Computed values

crystal & system & method & remark & A_iso(⁶⁷Zn) [MHz] & smallest-magnitude principal component of the zinc-67 hyperfine interaction [MHz] & principal ⁶⁷Zn hyperfine coupling constant of intermediate magnitude [MHz] & ⁶⁷Zn HFC tensor principal value of greatest magnitude [MHz] \\
\hline
amorphous InGaZnO4 & Zn atom (neighbours O at 1.94, 1.95, 1.95 and 2.22 Å; nearest metal In at 2.92 Å; 4.21 Å from the defect) at an O vacancy (charge +1; the missing O was bonded to 2 Ga and 2 Zn; nearest metals Ga at 1.6 Å, Zn at 1.9 Å, Zn at 2.4 Å, Ga at 2.4 Å and Zn at 3.5 Å) & HSE06 on r2SCAN geometries & not checked against measurements; a learned potential made the glass; the isotropic part lacks core polarization; this form is never the stable one in HSE06 & 10.3 & 9.6 & 9.7 & 11.5 \\